formula  space group  system  method  remark  substitutional energy [eV]
Sr4HgPb2  R-3m  In substituting for Pb, 1 in 8  MS1  doubtful: it includes the strain energy of another functional's geometry  0.95